Simulation summary

Within harmonic transition-state theory on RPBE//rev-vdW-DF2, (CH3)2NNH2* → CH3N(CH2)NH2* + H* on Ru(0001) at a DMPD precoverage of 1.3 nm⁻² (1.59 nm² cell, dmpd: 2,4-dimethylpentadienyl) (remark: any barrier to entering the layer is left out; may be too fast, as any rise to the separated fragments isn't counted) is found to have a log10 of the reactive sticking coefficient at 300 °C, neglecting site blocking by the layer of -10.8. HCOOH* to HCO* + OH* conversion on an acac-precovered Ir(211) surface (1.6 acac per nm²) (1.82 nm² cell, acac: acetylacetonate) was studied in harmonic transition-state theory on rev-vdW-DF2 (remark: this method missed its lab check on clean surfaces' barriers; the layer has a lower arrangement that the search missed; counts from the reactant's rearranged layer; the top may be too high, as its layer is in a higher form than the reactant's; the search may have missed a lower arrangement of the layer; any barrier to entering the layer is left out), where its log10 of the reactive sticking coefficient at 300 °C, neglecting site blocking by the layer equals -1.9. Within harmonic transition-state theory on optB88-vdW//rev-vdW-DF2, the dissociation step *Mo(C6H6)2 → *Mo(C6H6) + *C6H6 on H/Mo(321) with 10.8 H atoms per nm² already on the surface (simulation cell of 1.67 nm² in the surface plane) (remark: the same calculation in rev-vdW-DF2 missed its lab check on clean surfaces' barriers; no saddle, and the path may rise further; may be too fast, as any rise to the separated fragments isn't counted) is found to have a log10 of the reactive sticking coefficient at 300 °C, neglecting site blocking by the layer of 0.0.